Computed values

crystal	case	functional	remark	result
SiO2(101) surface (α-cristobalite) bearing 4.9 OH/nm² as single silanols	reaction O-Sb(OEt)2* + Sb(SiMe3)3 → O-Sb(OEt)(Sb(SiMe3)2)* + SiMe3(OEt) (ligand swap with a co-reactant; following O-H* + Sb(OEt)3 → O-Sb(OEt)2* + EtOH; the grafted Sb is bonded to one O of the surface), 1.63 nm² surface cell	HSE06-D3(BJ)//r²SCAN+rVV10	not checked against measurements; includes a rearrangement after desorption	energetic span δE, max(E_j − E_i) with state j after state i, desorption included 1.36 eV
H out-diffusion at the Ru(10-10) surface	most weakly bound atom of a 10.1 atoms/nm² H adlayer (7 per cell), the rest remaining adsorbed, from its most stable site at a depth of 2.15–4.3 Å to its most stable subsurface site within 2.15 Å of the surface	rev-vdW-DF2	not checked against measurements; the saddle leads to a state with another adatom moved	overall ΔE‡ (no ZPE correction) 0.74 eV; zero-point energy correction to the barrier 0.05 eV; pre-exponential factor at 300 °C 8.8e+12 s⁻¹
hydroxylated α-Al2O3(0001) surface bearing 15.3 bridging OH per nm²	reaction O-H* + O-Al(NMe2)2* → (O)2Al(NMe2)* + HNMe2 (later ligand exchange; following O-H* + Al(NMe2)3 → O-Al(NMe2)2* + HNMe2; the grafted Al is bonded to one O and one OH of the surface), 1.37 nm² supercell	rev-vdW-DF2//r²SCAN+rVV10	r2SCAN+rVV10 missed its lab check on barriers; the path ends above the lowest product, and the step's own rise may be far lower	overall barrier height including desorption, max(E_j − E_i) over all states i and later states j 0.75 eV